DFT results

| Formula | Method | Remark | Result |
|---|---|---|---|
| GaP(110) covered by CaZrO$_{3}$(010) | r2SCAN+rVV10 with HSE06 band edges | - | valence-band edge of CaZrO$_{3}$ above that of GaP -3.13 eV; conduction-band edge of CaZrO$_{3}$ above that of GaP 0.286 eV |
| PbCl$_{2}$(001) covered by Si(111) | r2SCAN+rVV10 with HSE06 band edges | - | valence-band edge of Si above that of PbCl$_{2}$ 3.45 eV; conduction-band edge of Si above that of PbCl$_{2}$ 0.312 eV |
| MoO$_{3}$(100) covered by P(010) | r2SCAN+rVV10 with HSE06 band edges | - | valence-band edge of P above that of MoO$_{3}$ 3.03 eV; conduction-band edge of P above that of MoO$_{3}$ 0.215 eV |
| LiRhO$_{2}$(0001) covered by KCl(100) | r2SCAN+rVV10 with HSE06 band edges | - | valence-band edge of KCl above that of LiRhO$_{2}$ -2.26 eV; conduction-band edge of KCl above that of LiRhO$_{2}$ 0.956 eV |
| KBrO$_{3}$(11$\bar{2}$0) covered by SnO$_{2}$(101) | r2SCAN+rVV10 with HSE06 band edges | - | valence-band edge of SnO$_{2}$ above that of KBrO$_{3}$ 0.191 eV; conduction-band edge of SnO$_{2}$ above that of KBrO$_{3}$ -1.74 eV |
| 4H SiC(11$\bar{2}$0) covered by YNbO$_{4}$(010) | r2SCAN+rVV10 with HSE06 band edges | - | valence-band edge of YNbO$_{4}$ above that of SiC -2.71 eV; conduction-band edge of YNbO$_{4}$ above that of SiC -0.671 eV |
| In$_{2}$Ge$_{2}$O$_{7}$(010) covered by NaH(100) | r2SCAN+rVV10 with HSE06 band edges | - | valence-band edge of NaH above that of In$_{2}$Ge$_{2}$O$_{7}$ 2.36 eV; conduction-band edge of NaH above that of In$_{2}$Ge$_{2}$O$_{7}$ 3.38 eV |
| Fm-3m LiF(100) on P42/mnm NiF2(110) | r2SCAN+rVV10 with HSE06 band edges | - | valence-band edge of LiF above that of NiF$_{2}$ -2.46 eV; conduction-band edge of LiF above that of NiF$_{2}$ 3.40 eV |
| Fm-3m CaS(100) on P21/m HfSe3(001) | r2SCAN+rVV10 with HSE06 band edges | - | valence-band edge of CaS above that of HfSe$_{3}$ 0.0156 eV; conduction-band edge of CaS above that of HfSe$_{3}$ 2.58 eV |
| P41212 SiO2(001) on I-42m Zr3GeO8(001) | r2SCAN+rVV10 with HSE06 band edges | - | valence-band edge of SiO$_{2}$ above that of Zr$_{3}$GeO$_{8}$ -0.857 eV; conduction-band edge of SiO$_{2}$ above that of Zr$_{3}$GeO$_{8}$ 0.983 eV |
| InBr(010) covered by RbCl(100) | r2SCAN+rVV10 with HSE06 band edges | - | valence-band edge of RbCl above that of InBr -2.87 eV; conduction-band edge of RbCl above that of InBr 2.11 eV |
| Fm-3m RbBr(100) on Fm-3m BaTe(100) | r2SCAN+rVV10 with HSE06 band edges | - | valence-band edge of RbBr above that of BaTe -2.66 eV; conduction-band edge of RbBr above that of BaTe 0.658 eV |
| Fm-3m Li2S(110) on Pm-3m PbTiO3(110) | r2SCAN+rVV10 with HSE06 band edges | - | valence-band edge of Li$_{2}$S above that of PbTiO$_{3}$ 0.744 eV; conduction-band edge of Li$_{2}$S above that of PbTiO$_{3}$ 2.36 eV |
| In$_{2}$S$_{3}$(001) covered by TiO$_{2}$(112) [I4$_{1}$/amd] | r2SCAN+rVV10 with HSE06 band edges | - | valence-band edge of TiO$_{2}$ above that of In$_{2}$S$_{3}$ -1.83 eV; conduction-band edge of TiO$_{2}$ above that of In$_{2}$S$_{3}$ -0.172 eV |
| Fm-3m KCl(100) on Fd-3m Si(100) | r2SCAN+rVV10 with HSE06 band edges | - | valence-band edge of KCl above that of Si -3.55 eV; conduction-band edge of KCl above that of Si 1.93 eV |
| F-43m CuBr(110) on I-42d CuGaSe2(110) | r2SCAN+rVV10 with HSE06 band edges | - | valence-band edge of CuBr above that of CuGaSe$_{2}$ -0.260 eV; conduction-band edge of CuBr above that of CuGaSe$_{2}$ 0.564 eV |
| SnWO$_{4}$(010) covered by NaCl(110) | r2SCAN+rVV10 with HSE06 band edges | - | valence-band edge of NaCl above that of SnWO$_{4}$ -2.33 eV; conduction-band edge of NaCl above that of SnWO$_{4}$ 2.57 eV |
| R-3m KLuS2(0001) on Fm-3m ThO2(111) | r2SCAN+rVV10 with HSE06 band edges | - | valence-band edge of KLuS$_{2}$ above that of ThO$_{2}$ 4.64 eV; conduction-band edge of KLuS$_{2}$ above that of ThO$_{2}$ 1.89 eV |
| Fm-3m Li2Te(110) on F-43m ScAuSn(110) | r2SCAN+rVV10 with HSE06 band edges | - | valence-band edge of Li$_{2}$Te above that of ScAuSn -2.30 eV; conduction-band edge of Li$_{2}$Te above that of ScAuSn 0.467 eV |
| Fm-3m Li2S(110) on P213 ZrOS(110) | r2SCAN+rVV10 with HSE06 band edges | - | valence-band edge of Li$_{2}$S above that of ZrOS -0.103 eV; conduction-band edge of Li$_{2}$S above that of ZrOS 0.740 eV |
| MnS(100) covered by MgS(100) | r2SCAN+rVV10 with HSE06 band edges | - | valence-band edge of MgS above that of MnS -0.995 eV; conduction-band edge of MgS above that of MnS 0.0197 eV |
| ScAlN$_{2}$(100) [wurtzite (11-20)] covered by SrMg$_{2}$Sb$_{2}$(10$\bar{1}$1) | r2SCAN+rVV10 with HSE06 band edges | - | valence-band edge of SrMg$_{2}$Sb$_{2}$ above that of ScAlN$_{2}$ 0.656 eV; conduction-band edge of SrMg$_{2}$Sb$_{2}$ above that of ScAlN$_{2}$ -2.26 eV |
| SnSe(100) [Pnma] covered by YSF(0001) | r2SCAN+rVV10 with HSE06 band edges | - | valence-band edge of YSF above that of SnSe -1.28 eV; conduction-band edge of YSF above that of SnSe 1.27 eV |
| ZnF$_{2}$(110) covered by AlF$_{3}$(10$\bar{1}$4) | r2SCAN+rVV10 with HSE06 band edges | - | valence-band edge of AlF$_{3}$ above that of ZnF$_{2}$ -1.61 eV; conduction-band edge of AlF$_{3}$ above that of ZnF$_{2}$ 2.99 eV |
| Cu$_{2}$CdGeTe$_{4}$(001) covered by PdS(001) | r2SCAN+rVV10 with HSE06 band edges | - | valence-band edge of PdS above that of Cu$_{2}$CdGeTe$_{4}$ -0.621 eV; conduction-band edge of PdS above that of Cu$_{2}$CdGeTe$_{4}$ -0.265 eV |
| Sr$_{2}$NI(10$\bar{1}$4) covered by NaBr(110), lattice match 2 | r2SCAN+rVV10 with HSE06 band edges | - | valence-band edge of NaBr above that of Sr$_{2}$NI -2.57 eV; conduction-band edge of NaBr above that of Sr$_{2}$NI -0.0288 eV |
| monoclinic Ga$_{2}$O$_{3}$(100) covered by MgF$_{2}$(100) | r2SCAN+rVV10 with HSE06 band edges | - | valence-band edge of MgF$_{2}$ above that of Ga$_{2}$O$_{3}$ -2.49 eV; conduction-band edge of MgF$_{2}$ above that of Ga$_{2}$O$_{3}$ 2.98 eV |
| Gd$_{2}$O$_{3}$(110) covered by TiO$_{2}$(100) [P4$_{2}$/mnm] | r2SCAN+rVV10 with HSE06 band edges | 4f levels left out | valence-band edge of TiO$_{2}$ above that of Gd$_{2}$O$_{3}$ 0.114 eV; conduction-band edge of TiO$_{2}$ above that of Gd$_{2}$O$_{3}$ -1.90 eV |
| InN(11$\bar{2}$0) covered by KCl(110) | r2SCAN+rVV10 with HSE06 band edges | - | valence-band edge of KCl above that of InN -2.63 eV; conduction-band edge of KCl above that of InN 3.28 eV |
| Fm-3m NaBr(110) on P21/c Ca3WO6(10-1) | r2SCAN+rVV10 with HSE06 band edges | - | valence-band edge of NaBr above that of Ca$_{3}$WO$_{6}$ 0.200 eV; conduction-band edge of NaBr above that of Ca$_{3}$WO$_{6}$ 0.918 eV |
| PdSe$_{2}$(001) covered by KF(100) | r2SCAN+rVV10 with HSE06 band edges | - | valence-band edge of KF above that of PdSe$_{2}$ -2.92 eV |
| MgSiN$_{2}$(100) covered by ZnGeN$_{2}$(100) | r2SCAN+rVV10 with HSE06 band edges | - | valence-band edge of ZnGeN$_{2}$ above that of MgSiN$_{2}$ 0.505 eV; conduction-band edge of ZnGeN$_{2}$ above that of MgSiN$_{2}$ -1.82 eV |